Calculated properties

We ran HSE06 hybrid DFT on Mo₃PtSe₂S₂Te₄ in No. 8 (remark: doubtful: it includes the strain energy of another functional's geometry) and found that its enthalpy of mixing ΔH_mix from the R3m end members Mo₃PtS₄Te₄ and Mo₃PtSe₄Te₄ is 6.068 meV per atom.